Computed values

gaseous TiCl3(NH3), name: amminetrichlorotitanium
functional: binary-encounter-Bethe (BEB) theory on G0W0 levels//ωB97X-D3(BJ)
remark: not checked against measurements
electron-impact ionization rate constant (Maxwellian EEDF, T$_{e}$ = 2 eV): 4.4e-16 m³/s
electron-impact ionization rate constant (Maxwellian EEDF, T$_{e}$ = 3 eV): 3.8e-15 m³/s
electron-impact ionization rate constant (Maxwellian EEDF, T$_{e}$ = 5 eV): 2.5e-14 m³/s
electron-impact ionization rate constant (Maxwellian EEDF, T$_{e}$ = 10 eV): 1.3e-13 m³/s

otherwise H-terminated (111) face of diamond, reaction NH2* → NH* + H* (decomposition of an adsorbed fragment; the group's H moves to a surface C atom that is two bonds from its site) at two neighbouring top atoms (C-NH2 and bare C), in-plane supercell area of 0.88 nm²
functional: transition-state theory on HSE06-D3(BJ)//r2SCAN+rVV10
remark: r2SCAN+rVV10 missed its lab check on barriers
log₁₀(k/s⁻¹) for barrier crossing at 700 °C: 6.0
log₁₀(k/s⁻¹) for barrier crossing at 900 °C: 7.2
log₁₀(k/s⁻¹) for barrier crossing at 1100 °C: 8.1

added fluorine atom in amorphous TaN, most stable site in one supercell, with Ta atoms at 2.23, 2.31 and 2.33 Å
functional: r2SCAN
remark: a most stable site has a host atom moved to another place, and a lower one may have been missed; a learned potential made the glass
partial charge on fluorine from Bader analysis: -0.80 e
approximate partial volume of F: 1.3 Å3
largest shift in a host atom's position (one nitrogen atom): 1.83 Å

the reaction cyclo[C(CH2)CCHCHCH]* → cyclo[C(CH)CCHCHCH]* + H* on Si-terminated PtSi(011) (axes b < a < c) precovered with 15.8 Si per nm², 1.58 nm² cell
functional: r2SCAN+rVV10//rev-vdW-DF2
remark: the same calculation in rev-vdW-DF2 missed its lab check on clean surfaces' barriers; the surface itself rearranges; the layer rearranges into a higher form than its reference, and a lower one may exist; the search may have missed a lower arrangement of the layer
intrinsic activation energy of the surface step, from the adsorbed reactant: 1.47 eV
transition-state destabilisation relative to the clean surface, both energies referenced to the gas (positive = less stable): -0.05 eV

FeAl (Pm-3m), [100] tensile deformation with full transverse and shear relaxation
functional: r2SCAN
remark: a lower, probably false magnetic state was set aside; run without spin, though a magnetic state lies lower at the highest stress
transverse strain along [010] at 1% tensile strain: -0.3 %
transverse strain along [010] at 2.5% tensile strain: -0.8 %
transverse strain along [010] at 5% tensile strain: -1.6 %

monoclinic ZrO$_{2}$, complex formed by Ta substituting for Zr and a missing O atom ($\mathrm{Ta_{Zr}}$–$\mathrm{V_{O}}$), charge 0, spin 1/2, on the O site with 4 Zr at a mean 2.21 Å, about C1 symmetry, nucleus: Zr with 6 O at 2.08 to 2.22 Å, 3.34 Å from the atom with the most spin
functional: r2SCAN on HSE06 geometries
Voronoi spin population of the atom: 0.042 electrons

reaction Rh(EtCp)(chd)* → Rh(cyclo[C(CHCH3)CHCHCHCH])(chd)* + H* on Rh(211) precovered with 1.1 (EtCp) per nm², 1.78 nm² cell, chd: 1,3-cyclohexadiene
functional: harmonic transition-state theory on r2SCAN+rVV10//rev-vdW-DF2
remark: the same calculation in rev-vdW-DF2 missed its lab check on clean surfaces' barriers; DFT didn't follow the whole path; the slab's lower magnetic state isn't used; may be too fast, as any rise to the separated fragments isn't counted
log10 of the reactive sticking coefficient at 300 °C, neglecting site blocking by the layer: 0.0

NbC (Fm-3m), dissolved Sn, chemical-potential range limited by precipitation of the pure elements or by vacancies forming spontaneously, without other compounds as competing phases
functional: optB86b-vdW on r2SCAN geometries
remark: the same calculation in r2SCAN missed its lab check; this route is in doubt
Nb-rich equilibrium activation enthalpy of diffusion via V_Nb, with its most stable site as the zero of energy: 8.35 eV
equilibrium E$_{a}$ for C-vacancy-assisted diffusion from the ground-state site, Nb-rich: 5.56 eV
equilibrium E$_{a}$ for Nb-vacancy-assisted diffusion from the ground-state site, C-rich: 8.22 eV
C-rich equilibrium activation enthalpy of diffusion via V_C, with its most stable site as the zero of energy: 5.93 eV

elementary step *AlF + *H → *Al + *HF on the Al-terminated (10-11) surface of Ni$_{2}$Al$_{3}$
functional: optB88-vdW//rev-vdW-DF2
remark: this method puts whole depositions too far uphill
reaction energy E$_{rxn}$, non-interacting separate adsorbates: 2.07 eV

gaseous ScH(NMe2)2, name: bis(dimethylamido)hydridoscandium
functional: binary-encounter-Bethe (BEB) theory on G0W0 levels//ωB97X-D3(BJ)
remark: not checked against measurements
electron-impact ionization rate constant (Maxwellian EEDF, T$_{e}$ = 2 eV): 1e-15 m³/s
electron-impact ionization rate constant (Maxwellian EEDF, T$_{e}$ = 3 eV): 6.6e-15 m³/s
electron-impact ionization rate constant (Maxwellian EEDF, T$_{e}$ = 5 eV): 3.6e-14 m³/s
electron-impact ionization rate constant (Maxwellian EEDF, T$_{e}$ = 10 eV): 1.7e-13 m³/s

GaAs (F-43m), ordered alloy with Te on 1 of 8 As sites, neutral Ga$_{8}$As$_{7}$Te supercell, space group F-43m, uniaxial tension along [111], all other stress components relaxed
functional: r2SCAN
interatomic distance of the most elongated Ga-Te neighbor pair at 12.5% strain in tension: 3.002 Å
interatomic distance of the most elongated Ga-Te neighbor pair at 15% strain in tension: 3.176 Å
interatomic distance of the most elongated Ga-Te neighbor pair at 16.2% strain in tension: 3.286 Å
interatomic distance of the most elongated Ga-Te neighbor pair at 17.5% strain in tension: 3.480 Å

BPSG (Si$_{28}$B$_{6}$P$_{4}$O$_{75}$ model, Si:B:P = 14:3:2), reaction B-O + H2S → B-SH + H-O of one molecule with one B-O bond, in the reaction product of one representative 1.35 Å bond between the attacked B, bound to 3 O, and the leaving O, bridging 1 B and 1 Si at 142°
functional: r2SCAN+rVV10
remark: the glass is a bond-switching model
B–O distance for the scissile bond (attacked to departing atom): 2.74 Å
B(attacked)–S(molecule) distance: 1.80 Å
internuclear distance r from the transferred H to the S of the attacking molecule: 3.87 Å
O(leaving)–H(transferred) distance: 0.97 Å